Calculated properties

According to DFT-PBEsol, Heusler Cu<sub>2</sub>InZr has a density of states within about 0.2 eV of the Fermi level of 0.333 states/eV per atom, a mean Fermi velocity of 6.869 10⁵ m/s, a shear modulus (Hill average) of 55.76 GPa, a Young's modulus (Hill average) of 146.8 GPa, an elastic constant C11 of 177.5 GPa and an elastic constant C12 of 110.9 GPa.
According to GW (G₀W₀@LDA), antifluorite Li2Te (space group Fm-3m) has a computed band gap of 3.63 eV.